Computed values

compound; space group; system; functional; result
monoclinic Cl6InY; C2/m; -; r2SCAN+D3(BJ); "crystal density 3.065 g cm⁻³; avg. NN distance rNN 2.559 Å; lattice parameter a 12.09 Å; cell parameter along the b axis 11.44 Å; lattice parameter c 6.638 Å; β (conventional cell) 100.4 deg"
monoclinic P2S3; P21/c; using the As2S3 cell parameters; HSE06+D3(BJ); calculated electronic band gap 3.03 eV